{"formula": "amorphous InGaZnO₄ with a low mass density of 5.24 g cm⁻³", "case": "O atom (neighbours Ga at 1.91 Å (which has 4 O), Zn at 2.08 Å (5 O), In at 2.16 Å (6 O), In at 2.16 Å (5 O)), melt-quench model no. 6, without defects", "xc": "r²SCAN", "remark": "not checked against measurements; a learned potential made the glass", "initial-state O 1s binding energy relative to the average for oxygen in the defect-free film [eV]": 0.17}